Compound; Space group; System; Theory; Remark; Result; measured
CoCu; P-3m1, No. 164; -; PBEsol; -; net moment 0.82 μB per atom; -
FeNi2Pt; Cmmm, No. 65; -; MACE-MPA-0 (machine-learned potential); -; lowest optical phonon at the zone centre (negative if imaginary) 91.10 cm⁻¹; -
ordered Ge0.2Si0.8C; Cm, No. 8; 12 GPa; PBE; -; volume 10.3 Å³ per atom; -
body-centered tetragonal OZn; -; -; BLYP; -; lowest optical phonon at the zone centre (negative if imaginary) -26.50 cm⁻¹; -
PbS; -; sheet, on the lattice of PbSe; LDA; -; electron affinity 3.40 eV; -
Al3B5N8; Amm2, No. 38; -; PBEsol+D3(BJ); -; mean electron mass 0.51 electron masses; -
S2SnZn; P4mm, No. 99; -; vdW-DF-cx; -; lowest optical phonon at the zone centre (negative if imaginary) -57.96 cm⁻¹; -
CaO6Ti2Zn; P4/mmm, No. 123; -; PBEsol; -; "lattice constant a 3.824 Å; lattice constant c 7.631 Å; density 4.422 g/cm³; mean distance to the nearest neighbour 2.062 Å"; -
C7Mo2Si5; R3m, No. 160; 2 GPa; rSCAN; -; density of states within about 0.4 eV of the Fermi level 0.253 states/eV per atom; -
C2Ge2HfSi3; Amm2, No. 38; 10 GPa; PBEsol; -; volume 15.0 Å³ per atom; -
1T-HfSe2; -; +0.8% uniaxial strain parallel to [11-20]; PBE+D3(BJ); -; mean transverse strain -0.143 %; -
ordered Ge1.5Si1.5N4; R3, No. 146; -; PET-MAD-S 1.6 (machine-learned potential); -; "shear modulus (Hill average) 133.1 GPa; Young's modulus (Hill average) 337.8 GPa; elastic constant C11 458.3 GPa; elastic constant C12 153.7 GPa; elastic constant C13 117.0 GPa; elastic constant C33 503.7 GPa"; -
CaTiO3; P4mm; -; GW (G0W0@PBE); -; calculated smallest direct gap 4.652 eV; CaTiO3 (orthorhombic perovskite, Pnma): smallest direct gap 3.5 eV (Gamma-Gamma, approximate)
N5Nb3Ti2; R-3m, No. 166; -; r2SCAN; -; energy of formation -1.46 eV per atom; -
Ge4Ni2PdRu; Pm, No. 6; -; PBE; -; volume 15.0 Å³ per atom; -
Ni; Fm-3m; -; r2SCAN; -; net moment 0.70 μB per atom; saturation moment per atom 0.62 μB (0 K)
FeMnPd2; I-4m2, No. 119; -; r2SCAN+rVV10; -; "density of states within about 0.2 eV of the Fermi level 0.481 states/eV per atom; mean Fermi velocity 4.634 10⁵ m/s; spin polarisation near the Fermi level 25.61 %; largest spin moment on one atom 4.012 μB"; -
alpha-NiS; P6_3/mmc, No. 194; -; PBE; -; "density of states within about 0.2 eV of the Fermi level 0.668 states/eV per atom; mean Fermi velocity 3.310 10⁵ m/s"; -
C3Hf2Si3Sn2; R3m, No. 160; using the Ge2Si3C3Sn2 cell parameters; LDA; -; density of states within about 0.2 eV of the Fermi level 0.273 states/eV per atom; -
AlBN2; Cm; +1% biaxial strain in the (001) plane; HSE06@PBE; -; calculated band gap 3.74 eV; -
InO4Ta; Cmmm, No. 65; +2% (100) biaxial strain; PBE; -; "lowest optical phonon at the zone centre (negative if imaginary) -112.4 cm⁻¹; mean electronic relative permittivity 5.067; long-wavelength refractive index (mean over directions) 2.251"; -
InO4V; I4_1/a, No. 88; using the YVO4 cell parameters; PBEsol; -; "lowest optical phonon at the zone centre (negative if imaginary) 105.0 cm⁻¹; mean electronic relative permittivity 6.017; long-wavelength refractive index (mean over directions) 2.453"; -
cubic double perovskite BiCs2I6Na; -; under biaxial strain of +1.5% in the (111) plane, other dimensions fixed; r2SCAN; doubtful; hole mass (harmonic mean over directions) 1.062 m_e; -
cuprite (Cu2O); -; +1.5% uniaxial strain parallel to [111]; PBEsol; -; lowest optical phonon at the zone centre (negative if imaginary) 61.89 cm⁻¹; -